La3KTe4 (01-18) (space group R-3m, #166) by r²SCAN+rVV10 → surface energy per unit area 0.48 J/m^2
OsRe3HfY (11-21) (space group P63mc, #186) by r2SCAN → surface energy per unit area 2.79 J/m^2
Ra3SnSi3Se (space group C2/m), (22-1) surface by r²SCAN+rVV10 → surface energy per unit area 0.53 J/m^2
Bi3NaO3SICl (001) (space group P21/m, #11) by r²SCAN+rVV10 → surface energy per unit area 0.13 J/m^2
V-phase AlSc2Si2 (100) by r2SCAN → surface energy per unit area 1.40 J/m^2
ordered Mg0.5Zn0.5Te (102) (space group I-42d, #122) by r²SCAN+rVV10 → surface energy per unit area 0.45 J/m^2
CsAlAs2SeS4 (space group P1), (01-1) surface by r2SCAN (remark: perhaps lowered by a distortion) → surface energy per unit area 0.40 J/m^2
AlTc2Mo2Ti2 (02-27) (space group R-3m, #166) by r2SCAN → surface energy per unit area 2.62 J/m^2
Pt2Ho3 (0001) (space group R-3, #148) by r2SCAN → surface energy per unit area 1.11 J/m^2
W2Co3Si (space group P63/mmc), (10-13) surface by r2SCAN → surface energy per unit area 2.99 J/m^2
AlMgYGeO6 (110) (space group C2, #5) by r2SCAN (remark: may be polar) → surface energy per unit area 1.23 J/m^2
Li2MoO4 (space group Pnma), (011) surface by r²SCAN+U+rVV10 (remark: perhaps lowered by a distortion) → surface energy per unit area 0.48 J/m^2
Sr2SeF2 (space group P-3m1), (0001) surface by r2SCAN → surface energy per unit area 0.49 J/m^2
InO2H (001) (space group Pmn21, #31) by r2SCAN (remark: may be polar) → surface energy per unit area 0.94 J/m^2
GaBeTi (11-28) (space group P63/mmc, #194) by r2SCAN → surface energy per unit area 2.08 J/m^2
PbLi2TeO6 (100) (space group Pnn2, #34) by r²SCAN+rVV10 → surface energy per unit area 1.11 J/m^2